compound & symmetry & theory & number of 2p electrons per carbon atom in filled states & centre of gravity of the occupied C 2p states with respect to the top of the valence band [eV] & number of 1s electrons per hydrogen atom in filled states & centre of gravity of the occupied H 1s states with respect to the top of the valence band [eV] & number of 2p electrons per nitrogen atom in filled states & centre of gravity of the occupied N 2p states with respect to the top of the valence band [eV] \\
\hline
C7H4N2F2 & P-1 & r²SCAN+rVV10 & 2.6 & -4.82 & 0.7 & -5.35 & 3.5 & -2.79 \\